Computed values

rev-vdW-DF2 run on α-cristobalite SiO2(101) surface with 4.9 single silanol groups per nm², band of the O-H stretch of OH bonded to Si (one mode per cell) at the reacting site before the step O-SiMe3* + MoO2Cl2 → O-MoO2Cl* + SiMe3Cl (earlier: SiMe3(NMe2) binds at O-H and loses NMe2 as HNMe2), 1.6 nm² cell finished: mean bond length ⟨r⟩ of the stretching bonds = 0.974 Å